According to r2SCAN, the Ta-W compound TaW7 [I4/mmm, tetragonal] has an E_form of -0.06 eV per atom. At the v2-sregTM level, C32H30O8S2 [P-1, triclinic] (remark: doubtful: the result may have an error that comes from the set-up or the analysis) shows a conduction-band effective mass of 4.19 m_0. At the r2SCAN level, B20 manganese silicide [P213, cubic] shows a N(E) within ~0.2 eV of E_F of 0.252 states/eV per atom, a spin polarization P close to the Fermi level of -48.21 % and a largest on-site spin moment of 2.264 μ_B. Experimentally, it has an ordered moment of 0.4 μB (cubic B20, for Mn, helimagnetic ordered state). At the SevenNet-l3i5 (machine-learned potential) level, Na2AlBO4 [I-4] (remark: without LO-TO splitting) shows a top zone-centre optical mode of 892 cm^-1.